Within r²SCAN, a freestanding sheet of rhombohedral TaAsCl (R3m, No. 160) (1 monolayer) is found to have an electronic density of states near the Fermi level (within about 0.2 eV) of 0.444 states/eV per atom.
Within PBEsol, rhombohedral Li3ZnSn (R3m, No. 160) is found to have an electronic density of states near the Fermi level (within about 0.2 eV) of 0.201 states/eV per atom.
The (1 1 0) surface plane of monoclinic W2MoSi6 (C2/m, No. 12) (slab thickness = 8.5 Å) was studied in r²SCAN, where its electronic density of states near the Fermi level (within about 0.2 eV) equals 0.331 states/eV per atom.
Within r²SCAN, monoclinic Ni3Sn4 (C2/m, No. 12) is found to have an electronic density of states near the Fermi level (within about 0.2 eV) of 0.409 states/eV per atom.
Within PBE, the (0001) surface plane of rhombohedral Ag (R-3m, No. 166) (slab thickness = 21.8 Å) is found to have an electronic density of states near the Fermi level (within about 0.2 eV) of 0.304 states/eV per atom.
Within PBE, the (0 1 0) surface plane of orthorhombic TiTaAl4 (Amm2, No. 38) (slab thickness = 3.9 Å) is found to have an electronic density of states near the Fermi level (within about 0.2 eV) of 0.680 states/eV per atom.
The (1 0 0) surface plane of monoclinic Ag2In5 (C2/m, No. 12) (slab thickness = 5.0 Å) was studied in PBEsol (remark: doubtful), where its electronic density of states near the Fermi level (within about 0.2 eV) equals 0.548 states/eV per atom.
The (1 0 0) surface plane of tetragonal MoGeSi (I4mm, No. 107) (slab thickness = 6.6 Å) was studied in PBE, where its electronic density of states near the Fermi level (within about 0.2 eV) equals 0.774 states/eV per atom.
The (0 1 0) surface plane of orthorhombic Ti2CN (Pmmn, No. 59) (slab thickness = 8.5 Å) was studied in r²SCAN, where its electronic density of states near the Fermi level (within about 0.2 eV) equals 0.198 states/eV per atom.
The (0 1 0) surface plane of orthorhombic WSiGe (Pmmn, No. 59) (slab thickness = 4.0 Å) was studied in r²SCAN, where its electronic density of states near the Fermi level (within about 0.2 eV) equals 0.998 states/eV per atom.
The (100) surface of beta-Hg (I4/mmm) (13.3 Å film) was studied in PBEsol, where its electronic density of states near the Fermi level (within about 0.2 eV) equals 0.197 states/eV per atom.
The (0 1 0) surface plane of orthorhombic Ni2SiGe (Pmc21, No. 26) (slab thickness = 17.0 Å) was studied in r²SCAN, where its electronic density of states near the Fermi level (within about 0.2 eV) equals 0.403 states/eV per atom.